{"formula": "As2Pd2Yb", "sg": "I4/mmm", "xc": "r²SCAN", "width of hyperbolic range [eV]": 0.00, "mean interband ε2 from 800 to 2500 nm": 26}
{"formula": "MgSn4Te5", "sg": "R-3m", "xc": "r²SCAN+rVV10", "elastic constant (C11) [GPa]": 82.7, "elastic constant (C12) [GPa]": 25.9, "elastic constant (C13) [GPa]": 35.0, "elastic constant (C33) [GPa]": 71.2, "elastic constant (C44) [GPa]": 38.5, "elastic constant (C14) [GPa]": 13.3}
{"formula": "Br10CoEr6", "sg": "P-1", "xc": "r²SCAN+rVV10", "elastic constant (C11) [GPa]": 59.0, "elastic constant (C12) [GPa]": 11.0, "elastic constant (C13) [GPa]": 10.3, "elastic constant (C22) [GPa]": 56.5, "elastic constant (C23) [GPa]": 14.5, "elastic constant (C33) [GPa]": 49.6}
{"formula": "C6H6CuN2O4", "sg": "C2/c", "xc": "HSE", "sizes of the largest moments within atomic spheres (Cu) [μB]": 0.76}
{"formula": "NbPd3Pt4", "sg": "I4/mmm", "xc": "r²SCAN", "permittivity at 633 nm (ε1)": -10, "permittivity at 633 nm (ε2)": 32}
{"formula": "Ag2SSe2Sn", "sg": "Cmc21", "xc": "r²SCAN+rVV10 shifted to the HSE06 gap", "refractive index at 589 nm (along a)": 3.42, "refractive index at 589 nm (along b)": 2.79, "refractive index at 589 nm (along c)": 2.63}
{"formula": "CsNa2Cu2Cl6", "sg": "P-1", "xc": "r²SCAN+rVV10", "formation energy [eV per atom]": -1.48}
{"formula": "MgS4SiTl2", "sg": "I-42m", "xc": "r²SCAN", "hole mass (in the ab plane) [m_e]": 0.62, "hole mass (along c) [m_e]": 1.9}
{"formula": "AsGaLaNi2", "sg": "P4/nmm", "xc": "r²SCAN", "absorption of a small sphere in water (400 to 700 nm) [μm²/μm³]": 20, "absorption of a small sphere in water (700 to 1350 nm) [μm²/μm³]": 7.8}
{"formula": "Cr5GaIr6", "sg": "Immm", "xc": "r²SCAN", "largest spin moment within a sphere [μB]": 2.66}
{"formula": "half-Heusler ErNiSb", "xc": "r²SCAN", "nearest neighbours (Er–Ni) [Å]": 2.71, "nearest neighbours (Ni–Sb) [Å]": 2.71}
{"formula": "FNaO4SZn", "sg": "C2/c", "xc": "r²SCAN", "mean Bader charge (Na) [e]": 0.91, "mean Bader charge (Zn) [e]": 1.51, "mean Bader charge (S) [e]": 4.07, "mean Bader charge (O) [e]": -1.43, "mean Bader charge (F) [e]": -0.78}
{"formula": "CuGdOS", "sg": "P4/nmm", "xc": "HSE", "calculated least direct gap [eV]": 2.76}
{"formula": "B5Ca2Fe3", "sg": "C2", "xc": "r²SCAN", "states at the Fermi level per eV per atom of its element (Ca 3d)": 0.15, "states at the Fermi level per eV per atom of its element (Fe 3d)": 0.44, "states at the Fermi level per eV per atom of its element (B 2p)": 0.082}
{"formula": "Sc4Zr", "sg": "I4/m", "xc": "r²SCAN", "magnon bandwidth [meV]": 327}
{"formula": "InN3Y4", "sg": "P63/mmc", "xc": "r²SCAN", "interband ε2 (3 eV)": 5.0, "interband ε2 (5 eV)": 5.9}
{"formula": "Ca6AgIn2", "sg": "P42/mnm", "xc": "r²SCAN", "mean Bader charge (Ca) [e]": 1.22, "mean Bader charge (Ag) [e]": -1.52, "mean Bader charge (In) [e]": -2.91}
{"formula": "BrCoO2Sb", "sg": "P21/m", "xc": "r²SCAN+U+rVV10 shifted to the HSE06 gap", "refractive index at long wavelengths": 2.22, "electronic permittivity": 4.91, "refractive index at 589 nm": 2.30, "birefringence at long wavelengths": 0.146, "birefringence at 589 nm": 0.169, "Abbe number": 20}
{"formula": "Cu2Ti3W", "sg": "P4/mmm", "xc": "r²SCAN", "volume [Å³ per atom]": 15.0}
{"formula": "Fe2Ti2Zn", "sg": "Immm", "xc": "r²SCAN", "wavelength (dip in reflectance) [nm]": 480, "reflectance (dip in reflectance) [%]": 52}
{"formula": "Au4La3Y3", "sg": "Amm2", "xc": "r²SCAN", "remark": "elastically unstable", "elastic constant (C11) [GPa]": 88.1, "elastic constant (C12) [GPa]": 53.4, "elastic constant (C13) [GPa]": 52.4, "elastic constant (C22) [GPa]": 97.2, "elastic constant (C23) [GPa]": 53.5, "elastic constant (C33) [GPa]": 89.5}
{"formula": "As2MnSr", "sg": "P4/nmm", "xc": "r²SCAN", "interband ε2 (3 eV)": 7.7, "interband ε2 (5 eV)": 8.0}
{"formula": "Co3Pt", "sg": "Imm2", "xc": "r²SCAN", "sizes of spin moments (with spin-orbit coupling, Co) [μB]": 2.02, "sizes of spin moments (with spin-orbit coupling, Pt) [μB]": 0.42, "net spin moment (with spin-orbit coupling) [μB per formula unit]": 6.03}
{"formula": "SbTiV2", "sg": "Ama2", "xc": "r²SCAN", "largest spin moment within a sphere [μB]": 1.27, "best other order less best altermagnet [meV per magnetic atom]": -24}
{"formula": "AuZn3", "sg": "Pmmn", "xc": "r²SCAN", "nearest neighbours (Zn–Zn) [Å]": 2.72, "nearest neighbours (Au–Zn) [Å]": 2.73}
{"formula": "CuFeNNi2", "sg": "P4/mmm", "xc": "r²SCAN", "resistivity times mean free path along worst axis [×10⁻¹⁶ Ω m²]": 31.8}
{"formula": "YBiO4", "sg": "C2/c", "xc": "r²SCAN", "field gradient Vzz (Y) [×10²¹ V/m²]": -4.12, "field gradient's asymmetry (Y)": 0.11, "field gradient Vzz (Bi) [×10²¹ V/m²]": -19.7, "field gradient's asymmetry (Bi)": 0.00, "quadrupole coupling size (Bi) [MHz]": 201, "highest NQR line (Bi) [MHz]": 33.4}
{"formula": "MgAg4Sn", "sg": "C2/m", "xc": "r²SCAN", "width of hyperbolic range [eV]": 0.00, "mean interband ε2 from 800 to 2500 nm": 48}
{"formula": "Zr7Zn", "sg": "P4/mmm", "xc": "r²SCAN", "elastic constant (C11) [GPa]": 117, "elastic constant (C12) [GPa]": 78.0, "elastic constant (C13) [GPa]": 76.3, "elastic constant (C33) [GPa]": 128, "elastic constant (C44) [GPa]": 46.5, "elastic constant (C66) [GPa]": 63.7}
{"formula": "CeCs4Pm3S8", "sg": "R-3m", "xc": "r²SCAN+rVV10", "electron mass (in the ab plane) [m_e]": 0.53, "electron mass (along c) [m_e]": 0.63}
{"formula": "RhTi3", "sg": "Pm-3n", "xc": "r²SCAN", "interband ε2 (0.5 eV)": 121, "interband ε2 (0.75 eV)": 65, "interband ε2 (1 eV)": 42, "interband ε2 (1.25 eV)": 42, "interband ε2 (1.5 eV)": 44, "interband ε2 (2 eV)": 26}
{"formula": "Hg3La4Ni2", "sg": "P2/m", "xc": "r²SCAN", "plasma frequency [eV]": 3.35, "rms Fermi velocity [×10⁵ m/s]": 3.99, "resistivity times mean free path [×10⁻¹⁶ Ω m²]": 18.6, "lowest plasma frequency [eV]": 2.78, "highest plasma frequency [eV]": 3.91, "resistivity times mean free path along best axis [×10⁻¹⁶ Ω m²]": 14.2}